First-principles data

- BaEuFe2O5 in P4/mmm, neutral O interstitial, 36-atom cell, from the pure elements: DFT-PBEsol (remark: not the ground state) formation enthalpy -2.37 eV
- Zn2Cd2S3Te in Pm, Zn_Cd[0] center (next to 3 S and 1 Te), supercell size: 32 atoms, reference: pure elements: N12 (remark: doubtful: it includes the strain energy of another functional's geometry) formation enthalpy -0.27 eV
- La2Au3Al4Ge in P-4m2, neutral Al vacancy (site 2 of 3), 30-atom cell, from the pure elements: DFT-r2SCAN formation enthalpy 2.18 eV
- ZnCu2SiSe3Te in Cm, V_Se[0] center (site 1 of 2), supercell size: 32 atoms, reference: pure elements: DFT-r2SCAN formation enthalpy 2.86 eV
- barium vanadium oxide BaV2O6 in C2/m, v_O[0] center (site 3 of 3), supercell size: 27 atoms, reference: pure elements: DFT-r2SCAN (remark: doubtful: it includes the strain energy of another functional's geometry) formation enthalpy 4.57 eV
- titanium iron rhodium boride Ti2FeRh5B2 in P4/mbm, V_Ti[0] center, supercell size: 40 atoms, reference: pure elements: PET-OMat-S (machine-learned potential) formation enthalpy 2.71 eV
- Nb-Ir-Rh compound Nb2Ir9Rh in P4/mmm, V_Rh[0] center, supercell size: 48 atoms, reference: pure elements: optPBE-vdW (remark: doubtful: it includes the strain energy of another functional's geometry) formation enthalpy 1.07 eV
- LaRhSb2 in C2/m, neutral La vacancy, 32-atom cell, from the pure elements: DFT-PBEsol formation enthalpy 3.68 eV